crystal & system & functional & remark & C 1s binding energy (referenced to the Fermi level, calibrated to one measured line) [eV] \\
\hline
bare Ru(0001) & C atom (bonded to H and 2 C, and to Ru of the surface; one of 3 alike) of intact adsorbed ZrCp(NMe2)3, coverage 0.99 per nm² & PBEsol ΔSCF on r2SCAN+rVV10 geometries & its lab check passed, but had no case like this; partly dissociated, with a bond stretched by over 18% & 284.32 \\